Calculated properties

La2HfO5 (C2/c), neutral Hf interstitial, 48-atom supercell by r2SCAN+D3(BJ) => total spin moment per cell 2 μB
IrRhZn4Si2, (11-20) thin film, around 8 angstroms thick, outermost iridium swapped out for ruthenium by HSE06 => electron work function 4.81 eV